First-principles data

We ran PBEsol+DMFT on the (10-10) AlMn2O6 surface (space group P-31m, No. 162) (slab thickness = 4.1 Å) and found that its calculated Eg is 0.00 eV.
When IrK2Cl2Br4 (space group C2/m, No. 12) is calculated with PBEsol, the calculated Eg is 0.00 eV.
We ran HSE06 on AuNiPd2 (space group R-3m, No. 166) and found that its calculated Eg is 0.00 eV.
We ran HSE12s+SOC on the (100) AlPd2ScSr surface (space group I-4m2, No. 119) (slab thickness = 8.5 Å) and found that its calculated Eg is 0.00 eV.
We ran HSE06 on In2SrBa2As4 (space group C2/m, No. 12) and found that its calculated Eg is 0.81 eV.
When Sr2CdO3 (space group P-3m1) is calculated with HSE06, the calculated Eg is 3.64 eV.
When the (001) Pt2W surface (space group Cmcm, No. 63) (slab thickness = 6.8 Å) is calculated with HSE03, the calculated Eg is 0.00 eV.
We ran HSE06 on the (010) surface of NbCo (space group Pnma) (4.0 Å film) and found that its calculated Eg is 0.00 eV.
When the (001) SnNa4Se4 surface (space group P-421c, No. 114) (slab thickness = 3.6 Å) is calculated with TM, the calculated Eg is 2.05 eV. Experimentally, bulk SnNa4Se4 (tetragonal) has a band gap of 2.17 eV (single crystal).
We ran HISS on the (010) surface of LaY5Bi6 (space group C2/m) (20.0 Å film) and found that its calculated Eg is 0.00 eV.
We ran r2SCAN+D3(BJ)-ATM on the (11-20) NbCaO3 surface (space group R3c, No. 161) (slab thickness = 11.1 Å) and found that its calculated Eg is 0.00 eV.
When Cu8CaAs4 (space group I4/m, No. 87) is calculated with r2SCAN+rVV10, the calculated Eg is 0.00 eV.
We ran r2SCAN on the (110) Sc8Y surface (space group I4/mmm, No. 139) (slab thickness = 20.7 Å) and found that its calculated Eg is 0.00 eV.
When the (100) surface of marcasite-type NiSe2 (space group Pnnm) (4.8 Å film) is calculated with PBEsol, the calculated Eg is 0.00 eV.
When the (110) Au3Nb2 surface (space group I4/mmm, No. 139) (slab thickness = 4.1 Å) is calculated with PBEsol, the calculated Eg is 0.00 eV.
We ran PBEsol on the (111) vacancy-ordered double perovskite cesium tin(IV) bromide surface (slab thickness = 12.5 Å) and found that its calculated Eg is 1.53 eV.
When the (110) surface of Pd4P (space group I41/a) (7.2 Å film) is calculated with PBEsol, the calculated Eg is 0.00 eV.
When the (100) Ga3RhSr surface (space group I4mm, No. 107) (slab thickness = 6.5 Å) is calculated with HSE06, the calculated Eg is 0.00 eV.
When the (100) Al3ZnPt4 surface (space group I4/mmm, No. 139) (slab thickness = 8.0 Å) is calculated with HSE06, the calculated Eg is 0.00 eV.
When the (100) V5Ge surface (space group Cmmm, No. 65) (slab thickness = 6.2 Å) is calculated with HSE06, the calculated Eg is 0.00 eV.
We ran HSE06 on a (0001)-cut slab of tricopper silicide (~8 Å thick, outermost Cu replaced by Au) and found that its calculated Eg is 0.00 eV.
We ran HSE06 on the (100) Bi2SnAu surface (space group Pmmn, No. 59) (slab thickness = 5.9 Å) and found that its calculated Eg is 0.00 eV.
When the (100) AgSrTeF surface (space group P4/nmm, No. 129) (slab thickness = 4.3 Å) is calculated with HISS, the calculated Eg is 1.82 eV.
We ran HSE06 on the (100) SnHgTl2Te4 surface (space group I-42m, No. 121) (slab thickness = 4.2 Å) and found that its calculated Eg is 1.19 eV.
When Sn8AgPd2 (space group C2/m, No. 12) is calculated with TM, the calculated Eg is 0.00 eV.
When a (100)-cut slab of ZrYGe (thickness ≈ 8 Å, indices referred to the ordered cell, La substituted for the outermost Y) is calculated with PBEsol, the calculated Eg is 0.00 eV.
We ran HSE06 on the (001) Cu2V3 surface (space group I4/mmm, No. 139) (slab thickness = 20.6 Å) and found that its calculated Eg is 0.00 eV.
When Sn3Be4Li8Ge (space group P-43m, No. 215) is calculated with HSEsol, the calculated Eg is 0.30 eV.
When Mo3W5 (space group R32, No. 155) is calculated with HISS, the calculated Eg is 0.00 eV.
When the (110) Rb2TeO2F4 surface (space group C2/m, No. 12) (slab thickness = 20.7 Å) is calculated with r2SCAN+D4, the calculated Eg is 3.92 eV.
When the (010) Zn5Au surface (space group P21/m, No. 11) (slab thickness = 12.0 Å) is calculated with r2SCAN, the calculated Eg is 0.00 eV.
We ran BEEF-vdW on Ru2SrSiP (space group I4mm, No. 107) and found that its calculated Eg is 0.00 eV.